Computed values

formula	symmetry	theory	remark	result
Cu3Co	Imm2, orthorhombic	LDA	-	density of states within about 0.2 eV of the Fermi level 0.736 states/eV per atom; mean Fermi velocity 3.158 10⁵ m/s; spin polarisation near the Fermi level -42.32 %; largest spin moment on one atom 1.215 μB
bcc In	-	PBEsol+D3(BJ)	doubtful: the k-mesh, or the interpolation on it, may be too coarse	density of states within about 0.2 eV of the Fermi level 0.433 states/eV per atom; mean Fermi velocity 16.02 10⁵ m/s